compound & case & theory & ΔE relative to R3m [meV atom⁻¹] \\
\hline
wurtzite SiC & initial structure: wurtzite & SevenNet-0+D3(BJ) (machine-learned potential) & 5.64 \\